Simulation summary

BaScSe₂ (R-3m, rhombohedral) was studied in PBEsol, where its bulk elastic modulus equals 62 GPa.
Pb₂CdI₆ (P-31m, trigonal) (at 3 GPa) was studied in rVV10, where its lowest zone-centre optic mode frequency (negative when imaginary) equals 11.10 cm-1.
Within HSE06, Ag3AlGa2O6 (C2/m) (+2% uniaxial strain along [001]) is found to have a calculated minimum direct band gap of 2.472 eV.
Within r2SCAN+D3(BJ), NTe₂O (P-1, triclinic) is found to have a lowest zone-centre optic mode frequency (negative when imaginary) of 26.94 cm-1.
Within r2SCAN, MoAs (P-6m2) (-3% uniaxial strain along [0001]) is found to have a room-temperature resistivity of 13.9 μΩ·cm.
Within MACE-MPA-0 (machine-learned potential), K2SrNi2S4 (C2/m) is found to have a shear modulus (VRH average) of 11.66 GPa, an E_VRH of 27.88 GPa, a maximum zone-centre vibrational frequency of the computational cell of 256.4 cm-1, a ν_VRH of 0.195, a longitudinal sound velocity vl (polycrystalline) of 3.190 km/s and a polycrystalline shear wave velocity of 1.963 km/s.
Within SevenNet-l3i5 (machine-learned potential), TaCoGe (P4/nmm) (+0.75% uniaxial strain along [001]) is found to have a V/N of 14.5 Å³/atom.
Within PBEsol, Pt2Ni2CuRu3 (Fmmm) (+1% biaxial strain in the (001) plane) is found to have a V/N of 13.0 Å³/atom.